With GFN1-xTB (tight binding), we obtain for GeBi2Te4 in R-3m (-0.5% uniaxial strain along [0001]) an energy relative to the unstrained cell of 0.069 meV/atom and a uniaxial stress, positive in tension of -0.165 GPa.

With r²SCAN+rVV10, we obtain for ZrS3 in P21/m (+0.75% uniaxial strain along [100]) an energy relative to the unstrained cell of 0.339 meV/atom and a uniaxial stress, positive in tension of 0.756 GPa.

With PET-OMAD-S (machine-learned potential), we obtain for MgAl2O4 spinel in Fd-3m (-2% biaxial strain in the (110) plane) an energy relative to the unstrained cell of 9.220 meV/atom and a mean in-plane stress, positive in tension of -7.856 GPa.

With PET-MAD-S 1.6 (machine-learned potential), we obtain for ordered Mg0.6Zn0.4Se0.4Te0.6 in R3m (+2% biaxial strain in the (10-10) plane) an energy relative to the unstrained cell of 5.468 meV/atom and a mean in-plane stress, positive in tension of 1.482 GPa.

Calculations on CaBeF4 in I41/a (+5.4% shear strain between [110] and [001]) with PET-OMat-S (machine-learned potential) yield an energy relative to the unstrained cell of 4.106 meV/atom and a shear stress of 2.114 GPa.

Calculations on FrBe2BO3F2 in R32 (+2% biaxial strain in the (0001) plane) with PET-MAD-S 1.6+D3(BJ) (machine-learned potential) yield an energy relative to the unstrained cell of 7.174 meV/atom and a mean in-plane stress, positive in tension of 4.051 GPa.

With GGA-PBEsol, we obtain for NaAg4Br5 in I4/mmm (+0.8% biaxial strain in the (001) plane) an energy relative to the unstrained cell of 0.603 meV/atom and a mean in-plane stress, positive in tension of 0.511 GPa.

Calculations on YP5 in P21/m (-0.8% uniaxial strain along [010]) with GGA-PBEsol yield an energy relative to the unstrained cell of 0.590 meV/atom and a uniaxial stress, positive in tension of -1.206 GPa.